Relaxed structures from a DFT study of one O2 molecule on free-standing graphene with a divacancy

They can include metastable forms, forms that only their symmetry keeps from distorting, and reference structures, such as a clean host or a free molecule. Many lattices were held, and may come from another functional. Learned potentials proposed many of the starting structures, and made any amorphous part.

A sheet (70 C and 2 O atoms, net moment 2 μB), relaxed in r2SCAN+rVV10:
72
Lattice="14.7365 0 0 -7.3683 12.7622 0 0 0 14" pbc="T T F"
C 1.77 0.018 5.547
C -0.87 1.543 5.548
C 1.69 1.476 5.549
C 0.432 2.202 5.549
C 6.935 10.561 5.548
C 8.237 11.22 5.547
C 5.677 11.287 5.549
C 5.597 12.744 5.548
C 4.294 0.302 5.552
C 6.749 0.349 5.555
C 9.194 0.386 5.555
C 11.638 0.451 5.552
C 4.236 1.711 5.552
C 6.704 1.772 5.554
C 9.14 1.802 5.555
C 11.539 1.846 5.553
C 2.954 2.322 5.551
C 5.465 2.465 5.553
C 7.918 2.503 5.555
C 10.346 2.535 5.555
C 12.796 2.458 5.552
C 0.532 3.72 5.551
C 2.999 3.786 5.551
C -1.887 3.87 5.553
C 5.476 3.889 5.553
C 7.928 3.931 5.555
C 10.378 3.946 5.555
C -0.637 4.524 5.553
C 1.778 4.492 5.551
C 4.239 4.57 5.552
C 6.707 4.636 5.553
C 11.631 4.606 5.555
C 9.159 4.653 5.555
C -3.074 6.02 5.555
C -0.599 5.966 5.553
C 1.837 5.957 5.552
C 4.291 6.03 5.551
C 6.738 6.075 5.553
C 9.185 6.07 5.554
C -1.818 6.692 5.554
C 0.628 6.688 5.553
C 3.076 6.732 5.551
C 10.441 6.743 5.555
C 5.53 6.806 5.552
C 7.966 6.797 5.553
C -1.792 8.109 5.554
C 0.66 8.127 5.553
C -4.264 8.156 5.554
C 3.128 8.193 5.552
C 8.004 8.238 5.552
C 5.589 8.271 5.551
C -3.011 8.817 5.554
C -0.561 8.832 5.554
C 1.89 8.874 5.553
C 9.254 8.893 5.552
C 4.367 8.976 5.551
C 6.834 9.043 5.551
C -2.979 10.228 5.553
C -5.429 10.305 5.55
C -0.551 10.259 5.554
C 1.902 10.298 5.553
C 4.413 10.441 5.551
C -4.172 10.917 5.551
C -1.773 10.961 5.554
C 0.663 10.99 5.554
C 3.131 11.052 5.552
C -4.271 12.311 5.55
C -1.827 12.376 5.554
C 0.618 12.414 5.555
C 3.073 12.461 5.553
O -6.853 12.463 8.442
O 14.19 0.314 8.453

A sheet (70 C and 2 O atoms), relaxed in r2SCAN+rVV10:
72
Lattice="14.7365 0 0 -7.3683 12.7622 0 0 0 14" pbc="T T F"
O -6.583 12.309 6.319
C 1.892 0.294 6.681
C -5.481 10.259 6.747
C -4.249 10.961 6.722
C 8.06 10.977 6.681
C -4.256 12.38 6.747
C -3.039 10.263 6.82
C 4.316 0.342 6.876
C 1.801 1.682 6.912
C 4.285 1.756 6.927
C -4.281 8.147 6.912
C -1.825 8.14 6.942
C 7.99 8.173 6.927
C -3.049 8.845 6.885
C 9.23 8.854 6.876
C -0.594 10.273 6.942
C 6.813 10.361 6.912
C -1.816 10.98 6.885
C -1.827 12.397 6.912
C 6.756 0.353 6.981
C 6.741 1.774 7.002
C 3.039 2.433 6.95
C 5.511 2.48 6.975
C 0.587 3.848 7.05
C 3.051 3.864 6.995
C 5.512 3.897 7
C 7.964 3.91 7.048
C 1.821 4.574 7.004
C 4.279 4.596 7
C 6.741 4.616 7.017
C -3.072 6.028 7.019
C -0.608 6.013 7.024
C 1.841 6.004 7
C 4.295 6.028 7.002
C 6.75 6.04 7
C 9.203 6.038 7.002
C -1.834 6.725 6.997
C 0.618 6.722 6.999
C 3.073 6.734 6.998
C 7.976 6.749 6.975
C 10.441 6.734 6.981
C 5.528 6.758 7
C 0.628 8.146 6.982
C 3.089 8.166 7
C 5.547 8.188 6.995
C -0.595 8.852 6.952
C 1.856 8.866 6.999
C 4.318 8.898 7.004
C 6.781 8.914 6.95
C 1.857 10.282 7.024
C 4.329 10.33 7.05
C 0.627 10.988 6.997
C 0.612 12.409 7.019
C 9.196 0.366 7.088
C 9.185 1.782 7.115
C 0.556 2.401 7.088
C 7.962 2.489 7.057
C -1.862 3.909 7.123
C 10.417 3.917 7.115
C -0.621 4.589 7.073
C 9.194 4.622 7.057
C 11.649 4.616 7.088
C 3.083 11.006 7.073
C 5.567 11.081 7.088
C 3.052 12.421 7.123
C 10.407 2.499 7.18
C 11.625 0.383 7.253
C -0.692 1.786 7.319
C 11.617 1.801 7.278
C 12.849 2.503 7.253
C 5.476 12.469 7.319
O 13.952 0.453 7.681

A sheet (70 C and 2 O atoms, net moment 2 μB), relaxed in r2SCAN+rVV10:
72
Lattice="14.7365 0 0 -7.3683 12.7622 0 0 0 14" pbc="T T F"
C 1.781 0.029 5.455
C 4.305 0.313 5.46
C 6.76 0.36 5.461
C 9.205 0.397 5.46
C 11.649 0.463 5.456
C 1.701 1.486 5.455
C -0.859 1.553 5.455
C 4.247 1.722 5.458
C 6.715 1.783 5.461
C 9.151 1.812 5.461
C 11.55 1.857 5.459
C 0.443 2.213 5.455
C 2.965 2.332 5.457
C 5.476 2.476 5.459
C 7.929 2.514 5.461
C 10.357 2.546 5.461
C 12.807 2.469 5.458
C 0.544 3.73 5.456
C 3.011 3.797 5.456
C -1.876 3.881 5.46
C 5.488 3.9 5.458
C 7.939 3.942 5.461
C 10.389 3.957 5.462
C -0.626 4.535 5.458
C 1.789 4.502 5.456
C 4.25 4.581 5.457
C 6.718 4.647 5.459
C 11.642 4.617 5.462
C 9.17 4.664 5.462
C -3.062 6.03 5.462
C -0.588 5.977 5.459
C 1.848 5.968 5.456
C 4.303 6.041 5.456
C 6.75 6.086 5.458
C 9.196 6.081 5.461
C -1.807 6.703 5.461
C 0.64 6.699 5.458
C 3.087 6.743 5.456
C 5.541 6.817 5.457
C 7.977 6.808 5.46
C 10.452 6.754 5.462
C -1.781 8.12 5.462
C 0.671 8.138 5.459
C -4.252 8.167 5.462
C 3.139 8.204 5.456
C 8.016 8.249 5.459
C 5.6 8.282 5.456
C -2.999 8.828 5.462
C -0.549 8.843 5.461
C 1.902 8.885 5.457
C 9.265 8.904 5.46
C 4.379 8.987 5.455
C 6.846 9.054 5.456
C -2.968 10.239 5.462
C -5.418 10.316 5.459
C -0.539 10.27 5.461
C 1.913 10.309 5.458
C 4.425 10.452 5.455
C 6.947 10.572 5.453
C -4.16 10.928 5.461
C -1.761 10.972 5.462
C 0.675 11.001 5.46
C 3.143 11.063 5.457
C 8.249 11.232 5.455
C 5.688 11.299 5.452
C -4.259 12.322 5.459
C -1.816 12.387 5.461
C 0.629 12.425 5.46
C 3.085 12.472 5.458
C 5.608 12.756 5.452
O 0.103 0.125 8.296
O 6.719 11.955 8.548

A sheet (70 C and 2 O atoms, net moment 2 μB), relaxed in r2SCAN+rVV10:
72
Lattice="14.7365 0 0 -7.3683 12.7622 0 0 0 14" pbc="T T F"
C 1.774 0.02 5.527
C 4.297 0.303 5.532
C 6.752 0.35 5.535
C 9.198 0.388 5.536
C 11.641 0.453 5.533
C -0.867 1.544 5.532
C 1.694 1.477 5.528
C 4.239 1.712 5.531
C 6.707 1.774 5.535
C 9.143 1.803 5.537
C 11.542 1.847 5.537
C 0.435 2.203 5.531
C 2.957 2.323 5.53
C 5.469 2.466 5.533
C 7.921 2.505 5.536
C 10.35 2.536 5.539
C 12.8 2.459 5.536
C 0.536 3.721 5.533
C 3.003 3.788 5.531
C -1.883 3.871 5.538
C 5.48 3.89 5.533
C 7.931 3.932 5.536
C 10.381 3.947 5.539
C -0.634 4.526 5.536
C 1.782 4.493 5.532
C 4.242 4.571 5.531
C 6.71 4.637 5.534
C 11.634 4.608 5.539
C 9.163 4.655 5.538
C -3.07 6.021 5.539
C -0.596 5.967 5.536
C 1.841 5.958 5.533
C 4.295 6.032 5.531
C 6.742 6.076 5.534
C 9.188 6.071 5.537
C -1.815 6.694 5.538
C 0.632 6.689 5.535
C 3.079 6.734 5.532
C 10.444 6.744 5.538
C 5.533 6.807 5.532
C 7.97 6.798 5.535
C -1.789 8.111 5.537
C 0.663 8.128 5.535
C -4.26 8.158 5.537
C 3.131 8.194 5.532
C 8.007 8.24 5.535
C 5.592 8.272 5.532
C -3.007 8.818 5.537
C -0.557 8.833 5.536
C 1.894 8.875 5.533
C 9.257 8.894 5.536
C 4.371 8.978 5.531
C 6.838 9.044 5.532
C -2.976 10.229 5.536
C -5.426 10.306 5.534
C -0.547 10.261 5.536
C 1.905 10.299 5.534
C 4.416 10.442 5.531
C 6.939 10.562 5.53
C -4.169 10.918 5.534
C -1.769 10.962 5.535
C 0.667 10.992 5.535
C 3.134 11.053 5.533
C 8.24 11.221 5.53
C 5.68 11.288 5.529
C -4.267 12.313 5.53
C -1.824 12.378 5.534
C 0.621 12.415 5.536
C 3.077 12.462 5.534
C 5.6 12.745 5.529
O 0.616 0.043 8.459
O 6.763 12.712 8.473
